r2SCAN+D4 predicts that Bi2AlI5 (space group C2/m, No. 12) has a heat of formation of -0.52 eV per atom.